Computed values

Iᵢ in ThNI [P4/nmm] was studied in HSE06, where its donor level (0/+) above E_v equals 1.73 eV, its donor level (0/+) below E_c equals 1.99 eV, its acceptor level (-/0) above E_v equals 2.10 eV and its acceptor level (-/0) below E_c equals 1.62 eV. Within HSE06, the (10-10) surface of Ba2MgH6 [P-3m1] (ending in BaH over 2 H, from the bulk band edges) is found to have an ionization potential (IP) of 3.58 eV. Within r2SCAN, the Y₁₂Ni₆Sn (110) surface [Im-3] (Sn termination above YNi and, on the other side, YNi termination above 2 Y) is found to have a mean E_surf of 1.16 J m⁻² and an average isotropic surface stress (positive = tensile) of 0.4 N/m. Mo_{Nd} in beta-RbNdMo₂O₈ was studied in r2SCAN with HSE06 band edges, where its number of unpaired spins in the +3 charge state (4f electrons not counted) equals 0.00, its number of unpaired spins in the +2 charge state (4f electrons not counted) equals 1, its number of unpaired spins in the +1 charge state (4f electrons not counted) equals 2, its number of unpaired spins in the 0 charge state (4f electrons not counted) equals 3 and its number of unpaired spins in the -1 charge state (4f electrons not counted) equals 2. Within DD-RSH-CAM, O vacancy in CaZn3O4 [Cm] (site 2a at 0.31 0 0.29) (remark: further charges may be stable) is found to have a transition level (0/2+) above E_v of 3.76 eV and a transition level (0/2+) below E_c of 0.76 eV. Within r2SCAN, the CaNi₂As₂ (001) surface [I4/mmm] (Ca termination above As and, on the other side, As termination above 2 Ni) is found to have a mean E_surf of 0.90 J m⁻² and an average isotropic surface stress (positive = tensile) of 0.8 N/m. the FeAl₂ (111) surface [Fddd] (Al termination above Al and Fe, from the bulk band edges) was studied in HSE06, where its conduction band minimum below the vacuum level equals 3.91 eV. the La₂Co₂Ga₂C (20-1) surface [C2/m] (Ga termination above Co) was studied in r2SCAN, where its local moment on the cobalt atoms nearest the surface equals 0.78 Bohr magnetons. Within DD-RSH-CAM, F_{Te} in α-GaTe (site 4i at 0.04 0 0.33) is found to have a transition level (-/+) above E_v of 0.85 eV, a transition level (-/+) below E_c of 1.03 eV, a transition level (3-/-) above E_v of 1.78 eV and a transition level (3-/-) below E_c of 0.10 eV. the Ga₂SnO₄ (010) surface [Ama2] (a half-occupied layer of O termination above Sn, from the bulk band edges) was studied in r2SCAN, where its ionization potential (IP) equals 7.12 eV. Within HSE06 on a learned potential's paths, Ba migration by the vacancy mechanism in BaTa(PO4)2 [C2/m] (charge: 2, path: the easiest) is found to have an activation barrier for hopping of 1.73 eV. F_{S} in CuAu-ordered CuInS₂ [P-4m2] was studied in r2SCAN with HSE06 band edges (remark: further charges may be stable), where its transition level (-/+) above E_v equals 1.06 eV and its transition level (-/+) below E_c equals 0.07 eV. Teᵢ in Zn₃Te₂Se [Cc] was studied in HSE06, where its transition level (0/2+) above E_v equals 0.40 eV and its transition level (0/2+) below E_c equals 1.82 eV. the Hf₃Nb₂Ga₃ (0001) surface [P6₃/mcm] (Hf₃Ga₃ termination above 2 Nb and, on the other side, 2 Nb termination above Hf₃Ga₃) was studied in r2SCAN, where its mean E_surf equals 2.25 J m⁻² and its average isotropic surface stress (positive = tensile) equals 0.9 N/m. Within r2SCAN with HSE06 band edges, V_{O} in Ba₃Si₂B₆O₁₆ [P-1] (site 2i at 0.37 0.95 0.2) (remark: further charges may be stable) is found to have a ZPL (h⁺ capture at q = +1) of 3.87 eV, a relaxation energy for hole capture in charge state +1 of 2.44 eV, an average phonon energy for hole capture in charge state +1 of 96 meV, a lower bound on the Huang–Rhys factor S for hole capture in charge state +1 of 25.4, a classical energy barrier for hole capture by multiphonon emission at charge +1 of 0.21 eV and a vertical emission energy for radiative hole capture by the +1 state of 1.43 eV. A dilute Cu impurity in EuCdPb [P6₃mc] was studied in r2SCAN (remark: it replaces Cd; with a chemical potential of -0.29 eV for the replaced atom), where its heat of solution ΔH_sol from the pure element equals 0.20 eV.